Compound  System  Method  Remark  Stable defect charge from VBM to CBM of amorphous InGaZnO4 [e]
interstitial H near the interface of amorphous SiO2 on amorphous InGaZnO4  5.7 Å into the amorphous SiO2 from interface 1, bonded to 1 O at charge +1, bonded to 1 Si at charge -1  HISS  one site in one model; shallow levels aren't counted; its depth differs with its charge  1